r2SCAN+U run on Mg11Ni2Mn7Ge10O40 in R-3m, rhombohedral finished: average volume per atom = 10.4 Å^3/atom
r2SCAN+rVV10 run on Co2IrBi in P-3, trigonal finished: ρ_calc = 13.26 g/cc, energy relative to the most stable decomposition products = 151 meV per atom, cohesive energy Ec = 4.90 eV per atom, electronic density of states at the Fermi level N(EF) = 0.64 per eV per atom
DFT (r2SCAN) run on Cd2NiO2(OH)2 in R-3m, rhombohedral finished: average volume per atom = 10.2 Å^3/atom
DFT (r2SCAN) run on PtAl4Ge5 in C2/m, monoclinic finished: calculated band-gap energy = 0.00 eV
DFT (r2SCAN) run on W4B in Imm2 finished: ρ_calc = 17.89 g/cc, energy relative to the most stable decomposition products = 39 meV per atom, cohesive energy Ec = 7.73 eV per atom, electronic density of states at the Fermi level N(EF) = 0.37 per eV per atom
DFT (r2SCAN) run on zinc-blende CoO finished: ΔEf = -1.12 eV per atom; vs observed: CoO (Fm-3m): formation enthalpy -56.9 kcal/mol (298 K)
DFT (r2SCAN) run on Ti8AlC4 in I4/m finished: calculated band-gap energy = 0.00 eV
DFT (r2SCAN) run on Ga4As3N (331) surface in P-43m, cubic finished: surface energy γ = 0.73 J/m^2